Crystal	Symmetry	Case	Method	Remark	Computed band gap [eV]	measured
Li2CdGe	#225	(110)-oriented surface, 4.5 Å film	GGA-PBEsol	-	0.00	-
ordered Zn0.5Hg0.5Se	#8	-	HSE	-	0.89	-
SrAgP	#194	(11-20)-oriented surface, 6.5 Å film	HISS	-	0.92	-
Ti5Ru3	-	(110) film, about 9 Å thick, with Mn for the outermost Ru	HISS	-	0.00	-
Pd5Cd	#123	-	GGA-PBEsol	-	0.00	-
Ag3Sn4	#12	(001)-oriented surface, 5.5 Å film	r²SCAN	-	0.00	-
NbPd2Al3	#123	(101)-oriented surface, 5.6 Å film	MS-PBEl	-	0.00	-
Mg3Ir2RhGa3	#189	(10-10)-oriented surface, 18.8 Å film	GGA-PBEsol	-	0.00	-
In4GaNAs4	#82	-	r2SCAN+D4	doubtful: the gap is so narrow that the bands may be crossed or inverted	0.07	-
IrCu3	R-3m	(11-20) surface, 6.5 Å film	GGA-PBEsol	-	0.00	-
V3W3N4	#99	(110)-oriented surface, 8.2 Å film	GGA-PBEsol	-	0.00	-
ordered Ga0.4Al0.6As	#8	-	HSE	-	2.08	-
Pb2Bi2S5	P-3m1	sheet, 2 layers	HSE12	-	1.48	-
Y3Au2Ga	#123	(110)-oriented surface, 7.5 Å film	HISS	-	0.00	-
Ag2IrCu21	#10	-	r²SCAN	-	0.00	-
Mg2CdZnTe4	#160	(11-20)-oriented surface, 4.5 Å film	r²SCAN	-	2.96	-
VWAsP	#31	(010)-oriented surface, 11.4 Å film	SG4	-	0.00	-
Ti6Mo3WRh2	I4mm	-	SG4	-	0.00	-
Nb2Cu3Al	#194	(10-10)-oriented surface, 4.3 Å film	HSE12s	-	0.00	-
Ni2Si (dinickel silicide)	#225	(111)-oriented surface, 9.1 Å film	HSE	-	0.00	bulk Ni2Si (Pnma): band gap = 0 eV (metallic, no gap)
MgZn2SSe2	#119	(100)-oriented surface, 6.0 Å film	HSE03	-	2.97	-
YbAuSb	#186	(10-10)-oriented surface, 8.1 Å film	HSE	doubtful	0.40	-
MgPb2S2Se	#156	(11-20)-oriented surface, 6.1 Å film	HSE03	-	1.21	-
NiAuIn2	P-3m1	(11-20) surface, 4.2 Å film	HISS	-	0.00	-
RuSbAs	#14	(010)-oriented surface, 6.4 Å film	HSEsol	-	0.59	-
ordered Hf0.5Zr0.5Ga	#109	-	GGA-PBEsol	-	0.00	-
K2MgH4	#139	-	HSE	-	4.50	-
SnTe5	-	(100) film, about 11 Å thick, with Se for the outermost Te	HSEsol+SOC	-	0.00	-
AgHg3SbO6	#167	-	evGW0@PBEsol	-	2.07	-
Cs2Cd2SnTe4	#12	(010)-oriented surface, 7.0 Å film	HSE	-	1.38	-
Ra2PbTeO6	#225	(110)-oriented surface, 6.2 Å film	HSE	-	3.76	-
RuNi3Al4	#123	(110)-oriented surface, 8.3 Å film	N12	-	0.00	-